Simulation summary

Task: estimate the SevenNet-l3i5 (machine-learned potential) result for a neutral Se vacancy (site 1 of 2) in GeSSe [P3m1] (24-atom cell, from the pure elements) (remark: doubtful: it includes the strain energy of another functional's geometry).
Answer: formation energy E_f 0.31 eV

Task: estimate the MS2 result for Si_W^0 in Mo1 Si6 W2 [C222, no. 21] (36-atom cell, from the pure elements) (remark: doubtful: it includes the strain energy of another functional's geometry).
Answer: formation energy E_f 4.66 eV

Q: What does r2SCAN+D3(BJ) give for a neutral N vacancy (site 8 of 8) in Ge2SiN4 [Pm] (28-atom cell, from the pure elements) (remark: doubtful: it includes the strain energy of another functional's geometry)?
A: The formation energy E_f is 2.81 eV.

Q: What does GGA-PBE give for Al_P^0 in zinc-blende aluminum phosphide (54-atom cell, P-rich)?
A: The formation energy E_f is 5.52 eV.

Task: estimate the GGA-PBEsol result for a neutral Si-on-W antisite (next to 2 Ge and 8 Si) in W2GeSi3 [Pm] (24-atom cell, from the pure elements).
Answer: formation energy E_f 4.36 eV

Q: What does r2SCAN+D4 give for In_i^0 in Al1 In1 N2 [Pmn2_1, no. 31] (32-atom cell, from the pure elements) (remark: doubtful: it includes the strain energy of another functional's geometry)?
A: The formation energy E_f is 7.51 eV.

Q: What does SevenNet-0+D3(BJ) (machine-learned potential) give for V_Sn^0 in Ba1 O6 Pb1 Sn2 [Amm2, no. 38] (30-atom cell, from the pure elements)?
A: The formation energy E_f is 7.31 eV.

Q: What does GGA-PBE give for V_Ge^0 (site 2 of 3) in C3 Ge3 Si2 [P3m1, no. 156] (32-atom cell, from the pure elements)?
A: The formation energy E_f is -2.04 eV.

Task: estimate the GGA-PBE result for V_Fe^0 in iron [I4/mmm, no. 139] (32-atom cell, from the pure elements).
Answer: formation energy E_f 2.06 eV
Measurements on Fe (α, Im-3m) find a vacancy formation energy of 1.6 eV (ferromagnetic).

Q: What does MACE-MPA-0 (machine-learned potential) give for a neutral H interstitial in GaAlSb2 [C2/m] (32-atom cell, from the pure elements)?
A: The formation energy E_f is 0.32 eV.

Q: What does LAK give for a neutral F interstitial in LiPtF6 [R-3] (32-atom cell, from the pure elements) (remark: doubtful: it includes the strain energy of another functional's geometry)?
A: The formation energy E_f is 1.16 eV.

Task: estimate the GGA-PBE result for Li_i^0 in rutile titanium dioxide (24-atom cell, Ti-rich) (remark: doubtful: it includes the strain energy of another functional's geometry).
Answer: formation energy E_f -0.97 eV

Q: What does PET-MAD-S 1.6 (machine-learned potential) give for V_Si^0 (site 4 of 7) in Ge1 Si7 Sn2 [Imm2, no. 44] (30-atom cell, from the pure elements)?
A: The formation energy E_f is 2.20 eV.

Task: estimate the MACE-MPA-0 (machine-learned potential) result for Ta_W^0 in Ta1 Te4 W1 [P-6m2, no. 187] (24-atom cell, from the pure elements) (remark: doubtful: it includes the strain energy of another functional's geometry).
Answer: formation energy E_f -0.65 eV

Task: estimate the GGA-PBEsol result for V_Hf^0 in Hf1 Ir2 Si4 Ti1 [Pm, no. 6] (32-atom cell, from the pure elements).
Answer: formation energy E_f 1.27 eV

Q: What does GGA-PBE give for a neutral Se vacancy (site 1 of 3) in Cu2SSe [P3m1] (36-atom cell, from the pure elements)?
A: The formation energy E_f is 1.57 eV.